{"formula": "rocksalt zinc monoxide", "xc": "LDA", "remark": "doubtful", "C11 [GPa]": 286.6, "Voigt-Reuss-Hill Poisson ratio ν_VRH": 0.338, "polycrystalline longitudinal elastic wave velocity vl [km/s]": 6.556, "expt.": "ZnO (P63mc): Poisson's ratio = 0.351 (ceramic, 298 K, 0.5% porosity); ZnO (zincite, P63mc): longitudinal speed of sound = 6.4 km/s"}
{"formula": "rhombohedral C2 Sb1 Ta1", "sg": "No. 160", "case": "constrained to the SbVC₂ lattice", "xc": "PBE+D3(BJ)", "C11 [GPa]": 263.9, "C12 [GPa]": 96.37, "C13 [GPa]": 26.90, "C33 [GPa]": 125.3, "C44 [GPa]": -48.83}
{"formula": "KRbCd2O3", "sg": "R-3m", "xc": "PBE", "C11 [GPa]": 47.41, "C12 [GPa]": 28.84, "C13 [GPa]": -10.21, "C33 [GPa]": 18.64, "C44 [GPa]": 0.63}
{"formula": "rhombohedral Cu1 O6 Sn2 Zn1", "sg": "No. 146", "xc": "SevenNet-l3i5 (machine-learned potential)", "C11 [GPa]": 235.8, "C12 [GPa]": 157.0, "C13 [GPa]": 92.39, "C33 [GPa]": 186.8, "C44 [GPa]": -18.35}